| Compound | Space group | Case | Functional | Result |
|---|---|---|---|---|
| cubic SrTiO3 | Pm-3m | -1.5% uniaxial strain along [001] | LAK | strain energy 2.951 meV/atom; uniaxial stress (tension positive) -4.686 GPa |
| MoMgO4 | Cmcm, orthorhombic | - | DFT (PBEsol) | crystallographic density D_x 3.898 g cm⁻³; average distance from each atom to its closest neighbor 1.813 Å; cell length a 5.732 Å; unit cell dimension b 8.617 Å; lattice parameter c 6.357 Å; average distance from the Mo site to its 4 nearest neighbors 1.772 Å |
| MoBaS4 | I4_1/a, tetragonal | ε_[001] = -3%, uniaxial | PET-MAD-S 1.6+D3(BJ) (machine-learned potential) | V/N 27.5 Å3/atom |
| Zr2CaSr2O7 | I4mm, tetragonal | - | PBE+U | hole effective mass (harmonic mean over directions) 1.394 mₑ |
| Mg2Zn5O7 | R3m | - | MACE-MPA-0+D3(BJ) (machine-learned potential) | elastic constant C44 35.89 GPa; Poisson's ratio ν_H in the Hill approximation 0.358; longitudinal wave speed c_L in a polycrystal 6.311 km s⁻¹; S-wave velocity of the polycrystalline material 2.964 km s⁻¹; θ_D from elastic constants 432.8 K |
| HfZrO4 | P-4m2 | - | SCAN | theoretical minimum vertical band gap 4.849 eV |
| beta-VAg3O4 | - | - | DFT (r2SCAN) | formation energy per atom -1.23 eV/atom |
| γ-TiH | P4_2/mmc, tetragonal | at a pressure of 7.5 GPa | DFT (LDA) | theoretical bandgap energy 0.00 eV |